DFT results

crystal & symmetry & system & functional & remark & result & lab value \\
\hline
h-BN & - & -2.4% biaxial strain in the (0001) plane & GW (G0W0 from PBE) & - & theoretical energy band gap 5.42 eV & unstrained BN (hexagonal (h-BN), P63/mmc): band gap = 5.8 eV (reflection) \\
LaYTi2O6 & P4/mmm & - & DFT (PBE) & - & atomic volume 12.0 Å3/atom & - \\
BrCuTe$_2$ & - & sheet, on the lattice of CuTe2Cl & LAK & - & electron affinity (EA) 3.98 eV & - \\
monoclinic tantalum niobium oxide TaNbO$_5$ & #6 & +2% uniaxial strain along [001] & HSE06 hybrid DFT & - & theoretical smallest direct gap 4.175 eV & - \\
InGaNSb & Pmc21 & - & r2SCAN meta-GGA & - & distance from antimony to the furthest atom in its first coordination sphere 2.873 Å & - \\
GeSi13 & Cm & -1.5% biaxial strain in the (001) plane & WC & - & theoretical energy band gap 0.29 eV & - \\
SiC & R-3m & - & DFT-LDA & - & bulk modulus 205 GPa & SiC (β (cubic), F-43m): bulk modulus = 210 GPa \\
orthorhombic zinc manganese silicide ZnMn$_2$Si$_2$ & #51 & - & DFT (PBE) & - & theoretical k-mesh bandgap (can be wider than the actual bandgap, values under 0.1 eV given as 0) 0.00 eV & - \\
SnPbSSe & - & sheet & DFT (PBEsol) & - & average distance from each atom to its closest neighbor 2.665 Å; distance between the outermost atomic planes 2.756 Å; a-axis length 4.197 Å; average of the 3 shortest interatomic distances from the Pb site 2.900 Å & - \\
trigonal lanthanum yttrium oxide LaYO$_3$ & #156 & +1% uniaxial strain along [11-20] & revPBE & - & theoretical smallest direct gap 4.510 eV & - \\
CdZnS2 & P3m1 & -1.5% biaxial strain in the (0001) plane & DFT (PBE) & - & lattice strain Δd/d$_0$ of the (0001) planes 1.039 % & - \\
hexagonal intermetallic MnFeSn & #194 & - & DFT (PBE) & doubtful: it includes the strain energy of another functional's geometry & formation energy from the elements 0.18 eV atom⁻¹ & - \\